- LiAg7 [Fm-3m]: GFN1-xTB (tight binding) arithmetic mean of the Voigt and Reuss shear moduli 21.86 GPa, VRH-averaged elastic modulus E 60.88 GPa, elastic stiffness coefficient c11 112.8 GPa, elastic stiffness coefficient c12 85.18 GPa, elastic stiffness coefficient c44 29.73 GPa
- InCuSnBi [P3m1]: MACE-MPA-0 (machine-learned potential) arithmetic mean of the Voigt and Reuss shear moduli 10.20 GPa, VRH-averaged elastic modulus E 28.04 GPa, elastic stiffness coefficient c11 56.57 GPa, elastic stiffness coefficient c12 29.68 GPa, elastic stiffness coefficient c13 34.08 GPa, elastic stiffness coefficient c33 36.19 GPa
- simple cubic Bi: MACE-MPA-0 (machine-learned potential) arithmetic mean of the Voigt and Reuss shear moduli 14.28 GPa, VRH-averaged elastic modulus E 38.41 GPa, elastic stiffness coefficient c11 111.9 GPa, elastic stiffness coefficient c12 5.91 GPa, elastic stiffness coefficient c44 3.35 GPa, Hill-averaged Poisson ratio 0.345; vs expt.: Bi (R-3m): shear modulus = 12 GPa (static), Young's modulus = 31.9 GPa (isotropic), Poisson's ratio = 0.33 (293 K, isotropic solid)
- Ca3GeO [Pm-3m], on the lattice of Ca3PbO: PBEsol arithmetic mean of the Voigt and Reuss shear moduli 43.25 GPa, VRH-averaged elastic modulus E 97.86 GPa, elastic stiffness coefficient c11 97.36 GPa, elastic stiffness coefficient c12 17.69 GPa, elastic stiffness coefficient c44 45.69 GPa
- Y2CoAl8 [P4/mmm]: SevenNet-0 (machine-learned potential) arithmetic mean of the Voigt and Reuss shear moduli 32.52 GPa, VRH-averaged elastic modulus E 85.75 GPa, elastic stiffness coefficient c11 115.1 GPa, elastic stiffness coefficient c12 56.98 GPa, elastic stiffness coefficient c13 58.63 GPa, elastic stiffness coefficient c33 132.0 GPa
- K3Mo2O7Cl [P63/mmc]: PET-OMat-S (machine-learned potential) arithmetic mean of the Voigt and Reuss shear moduli 10.32 GPa, VRH-averaged elastic modulus E 27.17 GPa, elastic stiffness coefficient c11 32.88 GPa, elastic stiffness coefficient c12 15.80 GPa, elastic stiffness coefficient c13 15.73 GPa, elastic stiffness coefficient c33 73.21 GPa
- B1 InN, in the HfN lattice: MACE-MPA-0 (machine-learned potential) arithmetic mean of the Voigt and Reuss shear moduli 135.3 GPa, VRH-averaged elastic modulus E 353.6 GPa, elastic stiffness coefficient c11 496.5 GPa, elastic stiffness coefficient c12 209.1 GPa, elastic stiffness coefficient c44 129.9 GPa, Hill-averaged Poisson ratio 0.307
- 4H-Ge [P63/mmc]: PBE arithmetic mean of the Voigt and Reuss shear moduli 42.73 GPa, VRH-averaged elastic modulus E 103.7 GPa, relative energy E_rel (reference: P43212 structure) -133.3 meV/atom, Hill-averaged Poisson ratio 0.213, empirically estimated Vickers hardness 6.451 GPa, polycrystalline longitudinal sound velocity 4.827 km s⁻¹; vs expt.: Ge (Fd-3m): shear modulus = 55 GPa (polycrystal, 298 K), Young's modulus = 132 GPa, microindentation hardness = 7.8 GPa, longitudinal speed of sound = 5.41 km/s; Ge (cubic, Fd-3m): Poisson's ratio = 0.278